Computed values

PbNiK2N6O12 [Fm-3, No. 202], N-site P, substituted fraction x = 1/12
functional: DFT (LDA)
net spin moment of the cell: 4 μB
largest spin moment on one atom: 1.290 μB

Fe4MoHf5(110) [P4/mmm, No. 123], slab thickness = 4.4 Å
functional: PET-OMat-S (machine-learned potential)
surface energy: 1.92 J/m²